First-principles data

alpha-quartz SiO2, vacancy-P pair (v_Si–P_Si), M_tot = 0 μ_B at q = -1, M_tot = 1 μ_B at q = -2 / DFT-HSE06 (remark: a lower electronic state was found; one charge is never the lowest (negative U); such energies were too low in their lab check) / vertical photoionisation energy for electron release from charge state -2: 6.02 eV / vertical emission energy for radiative hole capture at charge state -2: 1.80 eV
baddeleyite-type HfO2, vacancy-Sc pair (v_O–Sc_Hf), oxygen site having 4 hafnium neighbours, mean distance 2.20 Å, excess of spin-up over spin-down worth 0 μB at charge -1 and 1 μB at charge -2 / DD-r2SCAN (remark: the pair isn't bound at some charges; such values missed their lab check) / vertical photoionisation energy for electron release from charge state -2: 1.31 eV
zincblende GaAs (F-43m), vacancy-Be pair (v_As–Be_Ga), M_tot = 1 μ_B at q = -1, M_tot = 0 μ_B at q = -2 / DFT-HSE06 (remark: one charge is never the lowest (negative U); the pair isn't bound at some charges; such energies were too low in their lab check) / vertical photoionisation energy for electron release from charge state -2: 0.64 eV / vertical emission energy for radiative hole capture at charge state -2: 0.71 eV
monoclinic Ga2O3, vacancy-Li pair (v_O–Li_Ga), O site with 3 Ga neighbours at a mean 1.91 Å and Ga site with 6 O neighbours at a mean 2.00 Å, magnetic moment 1 μ_B at q = -1 and 0 μ_B at q = -2, metastable configuration at q = -2 / DFT-r2SCAN (remark: one charge is never the lowest (negative U); such energies were too low in their lab check) / vertical photoionisation energy for electron release from charge state -2: 2.05 eV
hexagonal La2O3, C-on-La substitution (C_La), M_tot = 0 μ_B at q = -1, M_tot = 1 μ_B at q = -2, metastable state at q = -1 / DD-r2SCAN (remark: it has rearranged away from the named sites; one charge is never the lowest (negative U); the same atoms are lower as another defect; such values missed their lab check) / vertical photoionisation energy for electron release from charge state -2: 2.64 eV